Within ωB97M-V/SMD//B3LYP-D4, the first intermediate in the aqueous cleavage of the Si-Ge bond of Si(OH)3-Ge(GeH3)3 (a cluster model of SiGe) by HF (3 further explicit waters, etchant at 1 mol/L, associative path; at this point: adduct) is found to have a Si-Ge Wiberg bond order (bond to the leaving group) of 0.80, an IAO partial charge of the central Si of 1.64 e, an IAO partial charge of the leaving germanium atom of -0.23 e and a WBI of the newly formed Si–F bond of 0.45. the first transition state in the aqueous oxidation of the Si-Ge bond of Si(OH)F2-GeH3 (a cluster model of SiGe) by peracetic acid (3 further explicit waters, etchant at 1 mol/L, multistep oxidation; at this point: Si-O forms and H transfer) was studied in ωB97M-V/SMD//B3LYP-D4, where its Si-Ge Wiberg bond order (bond to the leaving group) equals 0.90, its IAO partial charge of the central Si equals 1.61 e, its IAO partial charge of the leaving germanium atom equals 0.16 e and its bond order (Wiberg) of the nascent Si–O bond equals 0.25. the first transition state in the aqueous cleavage of the Si-Ge bond of SiH-Ge at a corner of a ten-atom cage cut from silicon and capped with H, as on a (111) face, with Si elsewhere (a cluster model of SiGe) by HF (3 further explicit waters, etchant at 1 mol/L, associative path; at this point: Si-F forms and H transfer) was studied in ωB97M-V/SMD//B3LYP-D4, where its Si-Ge Wiberg bond order (bond to the leaving group) equals 0.66, its IAO partial charge of the central Si equals 0.47 e, its IAO partial charge of the leaving germanium atom equals -0.14 e and its bond order (Wiberg) of the nascent Si–F bond equals 0.32.